According to r²SCAN, BaLaPd4 in F-43m has a reflectivity (450 nm) of 47 %, a reflectivity (550 nm) of 54 %, a reflectivity (633 nm) of 48 % and a reflectivity (650 nm) of 49 %.
At the HSE06 level, C₁₆H₁₈N₂Zn in P1̄ shows a calculated smallest direct gap of 2.64 eV and a calculated electronic band gap E_g with SOC included of 2.59 eV.
At the r2SCAN+rVV10 level, Fe1 Ru1 S2 in P4̄m2 shows a principal EFG component V_zz at the Fe site of 2.11 ×10²¹ V/m², an electric field gradient asymmetry η at the iron nucleus of 0.00, a principal EFG component V_zz at the Ru site of 1.40 ×10²¹ V/m², an electric field gradient asymmetry η at the ruthenium nucleus of 0.00, an absolute value of eQV_zz/h at the ruthenium nucleus of 15.6 MHz and a highest nuclear quadrupole resonance frequency of ruthenium of 4.68 MHz.
According to r2SCAN+rVV10, Br1 Cl2 Ga1 Sr1 in P2₁/m has an E_above_hull of 146 meV/atom, an E_coh of 3.68 eV per atom and a ρ_calc of 3.15 g/cm^3.
According to r²SCAN, the 193Ir Mössbauer spectrum of Ge13 Ir4 Y3 in Pm3̄n has a chemical isomer shift of Ir relative to iridium metal of -0.07 mm/s.
According to r2SCAN+U, Ac2 Ca1 Np1 O6 in P2₁/c has a net magnetic moment μ of 0.3 Bohr magnetons per atom.
At the r²SCAN level, Er2 Ge2 O7 in P4₁2₁2 shows a closest Ge–O contact distance of 1.74 Å and a closest Er–O contact distance of 2.20 Å.
According to r2SCAN+rVV10, Au1 Br5 Ga1 in C2/c has an electronic density of states at the Fermi level N(E_F) of 0.052 per eV per atom.
According to r²SCAN, Ni3 Si2 Zr1 in P6/mmm has a plasma frequency of 3.97 eV, an rms Fermi velocity ⟨v_F²⟩^(1/2) of 4.86 ×10⁵ m/s, a ρ·λ of 16.1 ×10⁻¹⁶ Ω m², a lowest plasma frequency ω_p of 2.89 eV, a Drude plasma energy (maximum over directions) of 5.54 eV and a ρλ along the most favorable axis of 8.55 ×10⁻¹⁶ Ω m².
According to r²SCAN, Hf2CrRh in P4/mmm has an absolute local spin moment on Hf including SOC of 0.17 μ_B, an absolute local spin moment on Cr including SOC of 1.69 μ_B and a net spin moment with SOC of 1.07 μB per formula unit.
According to r2SCAN+U, Co1 Cu1 O3 in R3̄ has a bandgap pressure coefficient α_P of 0.4 meV/GPa, a calculated derivative of the band gap with respect to ln V of -0.08 eV, a calculated hydrostatic deformation potential of the lowest direct gap (dE/d ln V) of -0.28 eV, a fractional change in magnetic moment per fractional change in volume of 0.94 and a bulk modulus −V(∂P/∂V) of 227 GPa.
According to r²SCAN, cubic ScB₁₂ has an average Bader volume per Sc atom of 9.7 Å³ and an average Bader volume per B atom of 7.6 Å³.
According to r²SCAN, alpha-K₂AgF₄ has a mean atomic spin moment of silver including its induced spin density of 1 μ_B.
According to r²SCAN, As2 Mn1 Ti6 in P6̄2m has an average Bader volume per Ti atom of 12.1 Å³, an average Bader volume per Mn atom of 22.0 Å³ and an average Bader volume per As atom of 23.8 Å³.
At the r²SCAN level, F7 Rb2 Zn2 in Cmmm shows a principal EFG component V_zz at the Rb site of 0.91 ×10²¹ V/m², an electric field gradient asymmetry η at the rubidium nucleus of 0.00, an absolute value of eQV_zz/h at the rubidium nucleus of 2.92 MHz, a highest nuclear quadrupole resonance frequency of rubidium of 1.46 MHz, a principal EFG component V_zz at the Zn site of -2.19 ×10²¹ V/m² and an electric field gradient asymmetry η at the zinc nucleus of 0.70.
According to r²SCAN, Al2 Au4 Ca1 in I4/mmm has an absolute value of eQV_zz/h at the aluminum nucleus of 1.53 MHz and a highest nuclear quadrupole resonance frequency of aluminum of 0.458 MHz.
According to r²SCAN, Hf1 Mn2 Ti1 in P4/mmm has a closest Hf–Mn contact distance of 2.77 Å and a closest Ti–Mn contact distance of 2.77 Å.
According to r²SCAN, Ag1 Al2 Ga5 in P1 has an electronic density of states at the Fermi level N(E_F) of 0.33 per eV per atom.
According to HSE06, Cd1 La2 O2 S2 in P4₂/nmc has a calculated smallest direct gap of 3.48 eV and a calculated electronic band gap E_g with SOC included of 3.45 eV.
At the r²SCAN level, La9ScSn2 in P4/mmm shows a C11 of 52.9 GPa, a C12 of 25.7 GPa, a C13 of 25.2 GPa, a C33 of 57.8 GPa, a C44 of 25.9 GPa and a C66 of 29.0 GPa.
According to r2SCAN+U shifted to the HSE06 gap, La4 O22 Si4 V5 in P1̄ has a calculated E_onset − E_g of 0.05 eV, a lowest photon energy with direct absorption coefficient α_dir ≥ 10 μm⁻¹ of 1.36 eV, a direct-transition absorption coefficient α(589 nm) of 11 per μm and an ideal solar cell efficiency for a 0.5 μm thick absorber with direct absorption only of 31.3 %.
At the r²SCAN level, Co2PtSn4 in R-3m shows a Fermi-level DOS including spin-orbit effects of 0.52 per eV per atom.
According to r²SCAN, Mg1 P4 V6 in P6̄m2 has a μ_0M_s of 0.13 T and a P(E_F) of 57 %.
At the r²SCAN level, RbLiZnH4 in P21/m shows a ΔH_f of -0.3 eV per atom.
According to r2SCAN+rVV10, Eu1 Hg1 K1 Sb1 in F4̄3m has a hole effective density of states (Nv) at 300 K of 2.6e+20 cm⁻³, an energy offset ΔE to the next same-spin valence band of 0.14 eV and an energy separation between the spin-up and spin-down valence-band maxima of 0.59 eV.
According to r²SCAN, La2 Sn1 Y1 in P4/mmm has an absorption cross section per particle volume (C_abs/V) for a small sphere immersed in water, 400 to 700 nm of 19 μm²/μm³ and an absorption cross section per particle volume (C_abs/V) for a small sphere immersed in water, 700 to 1350 nm of 5.4 μm²/μm³.
At the r2SCAN+rVV10 level, La4As2SeS in Imma shows a centre of gravity of the occupied As 4p states with respect to the Fermi energy of -2.57 eV, a per-atom electron population of the occupied Se(4p) states of 4.5, a centre of gravity of the occupied Se 4p states with respect to the Fermi energy of -4.29 eV, a per-atom electron population of the occupied S(3p) states of 4.6 and a centre of gravity of the occupied S 3p states with respect to the Fermi energy of -4.42 eV.
According to r2SCAN+U, Rb2PdPu3O12 in R-3 has an E_above_hull of 103 meV/atom and a ρ_calc of 6.31 g/cm^3.
At the r²SCAN level, rossite CaV₂O₆·4H₂O shows a C45 of -1.1 GPa, a C46 of -1.0 GPa and a C56 of -1.6 GPa.
At the r²SCAN level, Mo1 W1 in P4/nmm shows a CIE L* of 80, an a* (CIELAB colour) of 1, a CIELAB yellow-blue coordinate b* of 2 and a C*_ab of 2.
At the r²SCAN level, Ag2 O4 Pu1 in P2/m shows an absolute local spin moment on Pu including SOC of 1.53 μ_B and a net spin moment with SOC of 1.86 μB per formula unit.
According to r2SCAN+rVV10, Bi1 Ca2 P1 Rb2 in P4mm has an E_above_hull of 32 meV/atom, an E_coh of 2.93 eV per atom, a ρ_calc of 3.67 g/cm^3 and a formation energy with SOC of -0.894 eV per atom.